Crystal & Space group & Functional & Modulus of rigidity [GPa] & Modulus of elasticity in tension [GPa] \\
\hline
CsAlAs$_{2}$S$_{5}$ & P1, No. 1 & r²SCAN & 8 & 21 \\
NaZrIr$_{5}$Si$_{2}$ & P4/mmm, No. 123 & r²SCAN & 98 & 245 \\
TiVC2 & P63/mmc & r²SCAN & 155 & 392 \\
Cu$_{2}$MoTe$_{4}$ & I$\bar{4}$2m, No. 121 & r2SCAN+rVV10 & 18 & 44 \\
BaZn$_{2}$B$_{3}$As$_{2}$N$_{3}$ & P321, No. 150 & r²SCAN & 48 & 114 \\
CsHf$_{4}$O$_{7}$N & C2/c, No. 15 & r²SCAN & 26 & 67 \\
Ti$_{2}$Os$_{4}$AlSb & P4/mmm, No. 123 & r²SCAN & 146 & 370 \\
NaInTe$_{2}$ & I$\bar{4}$2d, No. 122 & r2SCAN+rVV10 & 5 & 14 \\
Mn5MoO13 & P-3 & r2SCAN+U+rVV10 & 33 & 81 \\
BiAs3O6 & Pnma & r2SCAN+rVV10 & 14 & 33 \\
Mn3ZnB4 (manganese zinc boride) & Pmmm, #47 & r²SCAN & 132 & 310 \\
GeB$_{31}$CN$_{31}$ & R3m, No. 160 & r²SCAN & 379 & 853 \\